First-principles data

At the HSE06 level, monoclinic Zr<sub>3</sub>Sn<sub>7</sub>O<sub>20</sub> [P2/c] shows a formation energy of -2.23 eV per atom.
At the r2SCAN level, monoclinic Lu<sub>2</sub>Ge<sub>2</sub>O<sub>7</sub> [C2/m] (no spin) shows a formation energy of -2.81 eV per atom.
At the r2SCAN level, tetragonal Cr<sub>2</sub>B shows a formation energy of -0.22 eV per atom.
According to r2SCAN, orthorhombic PbSn<sub>3</sub>O<sub>8</sub> [Cmmm] has a formation energy of -1.63 eV per atom.
At the r2SCAN+rVV10 level, trigonal CuGe<sub>3</sub>SbTe [P3m1] shows a formation energy of 0.00 eV per atom.
According to r2SCAN, Heusler Pd<sub>2</sub>ZrAl [Fm-3m] has a formation energy of -0.83 eV per atom.
According to r2SCAN, VO<sub>2</sub>(M1) [P2<sub>1</sub>/c] has a formation energy of -2.62 eV per atom. Experiment gives it a formation enthalpy of -342 kcal/mol for V2O4 (298 K).
According to HSE06, orthorhombic Sc<sub>2</sub>Hf<sub>2</sub>O<sub>7</sub> [C222<sub>1</sub>] has a formation energy of -3.53 eV per atom.